{"formula": "otherwise H-terminated Si(001)-2×1", "case": "band of the rock of GeH3 bonded to Si (mixed with the rock of GeH3 bonded to Ge; motion of the slab's own bonds; 2 modes per cell) at the reacting site after the step Ge2H6(g) → GeH3* + GeH3* (at neighbouring atoms of two dimers in one row (bare Si and bare Ge)), 2.4 nm² cell", "xc": "r²SCAN+rVV10", "remark": "not checked against measurements; this method's intensities are noisy on Si and Ge, and weak ones by twofold or more; the product may have lower forms", "infrared intensity (per cell, field normal to the surface) [km/mol]": 0.7}
{"formula": "hydroxylated monoclinic HfO₂(1̄11) slab carrying 2.3 bridging and 2.3 terminal OH groups per square nanometer", "case": "band of the bend of OH bonded to two Hf (the lower in wavenumber of 2 such; one mode per cell) at the reacting site before the step OH* + aniline → NHPh* + H2O, 1.3 nm² cell", "xc": "r²SCAN+rVV10", "remark": "not checked against measurements", "infrared intensity (per cell, field normal to the surface) [km/mol]": 35}
{"formula": "β-Si₃N₄(0001) with 6.0 OH/nm² and 6.0 NH/nm²", "case": "band of the N-H stretch of hydrogen-bonded NH bonded to two Si (9 modes per cell), 1.5 nm² cell", "xc": "DFT (PBEsol)", "remark": "not checked against measurements; rough, from few k-points", "infrared intensity (per cell, summed over both in-plane directions) [km/mol]": 6500}
{"formula": "Ge(110) covered with hydrogen except at the reacting site", "case": "band of the bend of GeH bonded to three Ge (4 modes per cell) at the reacting site before the step H2S(g) → SH* + H* (at two bonded surface atoms (bare Ge and bare Ge)), 1.4 nm² cell", "xc": "DFT (PBEsol)", "remark": "not checked against measurements", "infrared intensity (per cell, field normal to the surface) [km/mol]": 1.7}
{"formula": "amorphous SiO2 with 4.1 OH per nm²", "case": "band of the antisymmetric C-H stretch of CH3 bonded to C (2 modes per cell) at the reacting site after the step O-H* + Si(nPr)(OMe)3 → O-Si(nPr)(OMe)2* + MeOH, 1.5 nm² cell", "xc": "rev-vdW-DF2", "remark": "not checked against measurements; one small patch, and a learned potential made the glass; the product may have lower forms", "infrared intensity (per cell, field normal to the surface) [km/mol]": 15}
{"formula": "hydroxylated α-Al2O3(0001), with 15.3 bridging OH per nm²", "case": "band of the bend of OH bonded to two Al (the highest in wavenumber of 3 such; one mode per cell) at the reacting site before the step O-H* + SiMe2(NMe2)2 → O-SiMe2(NMe2)* + HNMe2, 1.4 nm² cell", "xc": "DFT (PBEsol)", "remark": "not checked against measurements", "infrared intensity (per cell, field normal to the surface) [km/mol]": 2.3}
{"formula": "bare molybdenum (110) substrate", "case": "band of the in-plane vibration of H bonded to three Mo (mixed with the up-and-down vibration of H bonded to three Mo; 2 modes per cell) at the reacting site after the step EtSH → SEt* + H* (EtSH dissociates at a bond to H), 1.1 nm² cell", "xc": "DFT (PBEsol)", "remark": "not checked against measurements; the product may have lower forms", "infrared intensity (per cell, field normal to the surface) [km/mol]": 0.2}
{"formula": "hydrogen-terminated Si₀.₅Ge₀.₅(100) (2×1 reconstruction, one hydrogen atom at each end of every dimer)", "case": "band of the rock of CH3 bonded to Si (mixed with the antisymmetric Si-C stretch of CH3 bonded to Si; the 2nd highest in wavenumber of 3 such; 2 modes per cell) at the reacting site after the step Si-H* + SiMe3(NMe2) → Si-SiMe3* + HNMe2, 1.2 nm² cell", "xc": "r²SCAN+rVV10", "remark": "not checked against measurements; this method's intensities are noisy on Si and Ge, and weak ones by twofold or more; one random arrangement of the alloy; the product may have lower forms", "infrared intensity (per cell, field normal to the surface) [km/mol]": 1.4}
{"formula": "hydroxylated monoclinic ZrO2(-111), with 2.3 terminal OH, 2.3 bridging OH and 2.3 H2O per nm²", "case": "band of the torsion of OH bonded to Zr (3 modes per cell), 1.3 nm² cell", "xc": "r²SCAN+rVV10", "remark": "not checked against measurements", "infrared intensity (per cell, field normal to the surface) [km/mol]": 0.1}
{"formula": "otherwise H-covered Si0.25Ge0.75(001)-2×1", "case": "band of the antisymmetric Si-H stretch of SiH3 bonded to Si (4 modes per cell) at the reacting site after the step Si2H6(g) → SiH3* + SiH3* (at the two atoms of one dimer (bare Si and bare Si)), 2.5 nm² cell", "xc": "rev-vdW-DF2", "remark": "not checked against measurements; the product may have lower forms", "infrared intensity (per cell, field normal to the surface) [km/mol]": 13}
{"formula": "AlN(0001) with Al on-top site coverages θ(OH) = 0.75 and θ(H₂O) = 0.25", "case": "band of the torsion of OH2 bonded to Al (mixed with the Al-O stretch of OH bonded to Al; bend of OH bonded to Al; one mode per cell), 1.0 nm² cell", "xc": "r²SCAN+rVV10", "remark": "not checked against measurements; the slab has an unscreened polarization field; noisy force constants", "infrared intensity (per cell, field normal to the surface) [km/mol]": 4.6}